Simulation summary

With transition-state theory on r2SCAN+rVV10 (no better than guessing on published processes), we obtain for the initial uptake of MoCl5 after the inhibitor bis(dimethylamino)dimethylsilane (100 Pa; a full layer wherever it stays) on bare W(110) versus amorphous Si3N4 with 4.3 NH2 and 4.3 NH per nm² (precursor at 10 Pa) (remark: this method missed its lab check on sticking probabilities; first steps on ideal surfaces, not a film's selectivity; one patch of a glass that a learned potential made; the slab has a lower form; this approach missed its lab check on selectivity; uptake on Si3N4 may be too high; uptake on W(110) may be too high) a log10 of the uptake rate ratio of W(110) to Si3N4 at 250 °C of 0.0 and a log10 of the uptake rate ratio of W(110) to Si3N4 at 400 °C of 0.1.